Ni2In (space group P-3m1) by r²SCAN → density of states within about 0.2 eV of the Fermi level 0.645 states/eV per atom, energy relative to the P63/mmc structure -28.16 meV/atom
Pb2Te3 (space group C2/c) by GFN1-xTB (tight binding) (remark: doubtful: it relaxed to a cell whose proportions differ from the given one's by over 8%) → lowest optical phonon at the zone centre (negative if imaginary) 17.66 cm⁻¹
monoclinic TlKO (space group No. 12) by N12 → calculated band gap 1.21 eV
triclinic Zn₂Cd₂MgO₅ (space group No. 1), ε_biax = -2% in the (001) plane by SevenNet-0 (machine-learned potential) → energy relative to the unstrained cell 3.159 meV/atom, mean in-plane stress, positive in tension -1.820 GPa